DFT results

Q: What does r²SCAN+rVV10 give for KInAl2Cl8 (space group R-3, #148)?
A: The mean Bader charge (K) is 0.90 e, the mean Bader charge (In) is 0.86 e, the mean Bader charge (Al) is 2.46 e and the mean Bader charge (Cl) is -0.83 e.

Q: What does r²SCAN+rVV10 give for Tl2AgNbSe4 (space group Fddd, #70)?
A: The mean Bader charge (Tl) is 0.60 e, the mean Bader charge (Ag) is 0.23 e, the mean Bader charge (Nb) is 1.63 e and the mean Bader charge (Se) is -0.77 e.

Q: What does r²SCAN+rVV10 give for C14H19NO3S (space group P-1, #2)?
A: The mean Bader charge (C) is 0.09 e, the mean Bader charge (H) is 0.05 e, the mean Bader charge (O) is -1.32 e, the mean Bader charge (N) is -1.37 e and the mean Bader charge (S) is 3.18 e.

Q: What does r2SCAN give for La2GaAl (space group Amm2, #38)?
A: The mean Bader charge (La) is 1.21 e, the mean Bader charge (Ga) is -1.83 e and the mean Bader charge (Al) is -0.59 e.

Task: estimate the r²SCAN+rVV10 result for C4H8Br2CdN8 (space group P21/c).
Answer: mean Bader charge (Cd) 1.21 e, mean Bader charge (C) 1.79 e, mean Bader charge (N) -1.37 e, mean Bader charge (H) 0.48 e and mean Bader charge (Br) -0.63 e

Q: What does r2SCAN give for In3SnO6 (space group R-3, #148)?
A: The mean Bader charge (In) is 1.83 e, the mean Bader charge (Sn) is 2.43 e and the mean Bader charge (O) is -1.32 e.

Task: estimate the r²SCAN+U result for Cu2O(SO4) (space group Pnnm, #58).
Answer: mean Bader charge (Cu) 1.26 e, mean Bader charge (S) 4.07 e and mean Bader charge (O) -1.32 e

Task: estimate the r²SCAN+U result for NaFe2Mo3O12 (space group P-1, #2).
Answer: mean Bader charge (Na) 0.90 e, mean Bader charge (Fe) 1.82 e, mean Bader charge (Mo) 2.78 e and mean Bader charge (O) -1.07 e

Q: What does r2SCAN give for LaAuAl4Si2 (space group R-3m, #166)?
A: The mean Bader charge (La) is 1.45 e, the mean Bader charge (Au) is -3.94 e, the mean Bader charge (Al) is 1.85 e and the mean Bader charge (Si) is -2.45 e.

Q: What does r²SCAN+rVV10 give for NpSn2Cl8 (space group C2/m)?
A: The mean Bader charge (Np) is 2.31 e, the mean Bader charge (Sn) is 1.39 e and the mean Bader charge (Cl) is -0.64 e.

Task: estimate the r2SCAN result for HfTi2Ge (space group Cmcm).
Answer: mean Bader charge (Hf) 1.29 e, mean Bader charge (Ti) 0.38 e and mean Bader charge (Ge) -2.06 e

Q: What does r2SCAN give for LaYPt4 (space group F-43m)?
A: The mean Bader charge (La) is 1.51 e, the mean Bader charge (Y) is 1.77 e and the mean Bader charge (Pt) is -0.82 e.

Task: estimate the r²SCAN+rVV10 result for C5H4N4O (space group C2/c, #15).
Answer: mean Bader charge (C) 0.41 e, mean Bader charge (H) 0.25 e, mean Bader charge (O) -0.72 e and mean Bader charge (N) -0.58 e

Q: What does r2SCAN give for BaPbZn2F8 (space group I-4, #82)?
A: The mean Bader charge (Ba) is 1.74 e, the mean Bader charge (Pb) is 1.65 e, the mean Bader charge (Zn) is 1.48 e and the mean Bader charge (F) is -0.79 e.

Task: estimate the r2SCAN result for Co2ZnIn (space group Pmmm).
Answer: mean Bader charge (Co) -0.12 e, mean Bader charge (Zn) 0.07 e and mean Bader charge (In) 0.16 e

Task: estimate the r2SCAN result for PdTa3S6 (space group P63/mcm, #193).
Answer: mean Bader charge (Pd) 0.43 e, mean Bader charge (Ta) 1.76 e and mean Bader charge (S) -0.95 e